Computed values

Cu2Se3Si(100) surface (space group No. 36), film thickness 17.2 Å by HISS -> ionization potential 5.85 eV
Pb4S5Sn(100) surface (space group No. 12), film thickness 12.0 Å by GGA-PBEsol -> ionization potential 4.62 eV
RhClI2 (space group C2/m), sheet, 1 layer by HSE06+D3 -> ionization potential 6.60 eV
BaC2(010) surface (space group No. 15), film thickness 4.7 Å by optB88-vdW -> ionization potential 4.49 eV
CsHIF7 (space group P-1), (100) surface, 10.2 Å film by GAM -> ionization potential 7.59 eV
YTaO4 (space group I41md), (110) surface, 12.2 Å film by r²SCAN -> ionization potential 7.29 eV
CsCo3O6 (space group C2/m), (100) surface, 9.4 Å film by r²SCAN+rVV10 -> ionization potential 5.49 eV
AgI2Rb(100) surface (space group No. 119), film thickness 4.5 Å by HSE -> ionization potential 5.98 eV
BaIrO6Pd(11-20) surface (space group No. 149), film thickness 5.2 Å by HSE (remark: doubtful) -> ionization potential 6.67 eV
ordered Sc0.25In0.25Al0.5N(010) surface (space group No. 12), film thickness 6.1 Å by HSE -> ionization potential 4.77 eV
BrH4P (space group No. 129), isolated sheet, thickness of 2 layers by TASK -> ionization potential 7.39 eV
Na2PtS2(010) surface (space group No. 71), film thickness 9.9 Å by HSE -> ionization potential 5.35 eV
As4BGa2In(010) surface (space group No. 8), film thickness 7.8 Å by mBEEF -> ionization potential 5.38 eV
KRhSe2(11-20) surface (space group No. 160), film thickness 7.7 Å by WC -> ionization potential 3.48 eV
PbSeTeZn (space group No. 156), isolated sheet, thickness of 3 layers by HSE06+D3 (remark: doubtful) -> ionization potential 5.44 eV
H6LiRb2Rh(11-20) surface (space group No. 164), film thickness 11.8 Å by HSE -> ionization potential 5.21 eV
Ca2PbBr6, sheet by r²SCAN+rVV10 -> ionization potential 7.37 eV
CuGe2As3 (space group Imm2), (100) surface, 4.0 Å film by DFT-LDA -> ionization potential 4.74 eV
S3Ti, neutral Ti_S center (3-fold site) in a sheet, periodic cell with 32 atoms by HSE (remark: doubtful) -> ionization potential 5.20 eV
Ba2Li3N4Ta(001) surface (space group No. 15), film thickness 9.6 Å by GGA-PBEsol -> ionization potential 2.48 eV
Ge3N4, (0001) film, about 8 Å thick by GGA-PBEsol -> ionization potential 6.01 eV
AlAs4B3(11-20) surface (space group No. 160), film thickness 7.0 Å by r²SCAN+SOC -> ionization potential 5.33 eV
As2In5NP2(010) surface (space group No. 8), film thickness 4.1 Å by HSE -> ionization potential 5.81 eV
ordered Hg0.2Zn0.8Te(100) surface (space group No. 44), film thickness 8.7 Å by vdW-DF3-opt1 -> ionization potential 5.30 eV